{"formula": "the gas-phase protolysis GaH(C2H5)2 + H2 → GaH2(C2H5) + C2H6", "xc": "ωB97X-D3(BJ)", "Ga-H distance (new bond in the first product) [Å]": 1.57, "Ga-H Mayer bond order (new bond in the first product)": 0.95, "Hirshfeld charge on the Ga in the first product [e]": 0.42, "H-C distance (new bond in the second product) [Å]": 1.10, "H-C Mayer bond order (new bond in the second product)": 0.98}